Simulation summary

## Al vacancy close to the SiO₂/Al₀.₂₅Ga₀.₇₅N interface for the two polar orientations of Al₀.₂₅Ga₀.₇₅N, 3.1 Å into the Al0.25Ga0.75N from interface 1, the metal face, (0001), of Al0.25Ga0.75N against SiO2, at a site bonded to 4 N
HSE06 hybrid DFT results
remark: one site in one model; a metastable level; the defect moves or rebonds away from this site; a broken-symmetry spin state; this method missed its lab check
(+2/+1) charge transition level above the VBM of Al₀.₂₅Ga₀.₇₅N: 0.60 eV
(+2/+1) charge transition level below the CBM of Al₀.₂₅Ga₀.₇₅N: 3.12 eV
Fermi level above the amorphous SiO₂ VBM at which charge states +2 and +1 have equal formation energy: 1.54 eV
(+2/+1) charge transition level below the CBM of amorphous SiO₂: 5.94 eV

## aluminum vacancy (V_Al) in the vicinity of the Al₂O₃/Al₀.₂₅Ga₀.₇₅N(0001) interface, 3.4 Å into the Al0.25Ga0.75N from interface 1, the Ga face, (0001), of Al0.25Ga0.75N against Al2O3, at a site bonded to 4 N
HSE06 hybrid DFT results
remark: one site in one model; a metastable level; the defect moves or rebonds away from this site; a broken-symmetry spin state; this method missed its lab check
(+2/+1) charge transition level above the VBM of Al₀.₂₅Ga₀.₇₅N: 0.74 eV
(+2/+1) charge transition level below the CBM of Al₀.₂₅Ga₀.₇₅N: 2.98 eV
Fermi level above the amorphous Al₂O₃ VBM at which charge states +2 and +1 have equal formation energy: 0.95 eV
(+2/+1) charge transition level below the CBM of amorphous Al₂O₃: 4.49 eV

## Ga_Si near the interface of the Si₃N₄-capped polar faces of Al₀.₂₅Ga₀.₇₅N, 5.6 Å into the amorphous Si3N4 from interface 1, the metal face, (0001), of Al0.25Ga0.75N against Si3N4, at a site bonded to 4 N
TASK results
remark: one site in one model; the glass itself may hold the carrier; includes a wider rearrangement of the stack; involves a charge at which the stack's own anions bond to each other; the same calculation in HSE06 missed its lab check
(+1/0) charge transition level above the VBM of Al₀.₂₅Ga₀.₇₅N: 0.93 eV